r²SCAN predicts that tetragonal PtAu (space group P4/mmm) (3/3 superlattice) has a resistivity at 300 K of 21.3 μΩ cm. Measurements on Au0.5Pt0.5 (alloy) find a resistivity of 43.5 μΩ cm (quenched single-phase solid solution, approximate maximum near 50% Au). PBEsol gives tetragonal ordered AuIn0.5Al1.5 (space group P-4m2) a resistivity at 300 K of 6.8 μΩ cm. PBEsol gives V2CAl (space group R-3m) (on the lattice of V2CSn) a resistivity at 300 K of 50.7 μΩ cm. Measurements on unstrained V2CAl (MAX phase) find a resistivity of 25 μΩ cm (300 K, residual resistivity ratio 7.1). PBEsol predicts that hexagonal BaCuGe (space group P63/mmc) has a resistivity at 300 K of 35.1 μΩ cm. r²SCAN predicts that orthorhombic ordered Ti0.25Hf0.75B (space group Pmm2) has a resistivity at 300 K of 19.8 μΩ cm. PBEsol predicts that orthorhombic Ag2Au (space group Cmcm) (lattice parameters set to Ag2In values) has a resistivity at 300 K of 4.6 μΩ cm. PBEsol gives cubic PtPdAl2 (space group Fm-3m) a resistivity at 300 K of 11.0 μΩ cm. PBEsol gives VSe (space group Pnma) a resistivity at 300 K of 70.6 μΩ cm.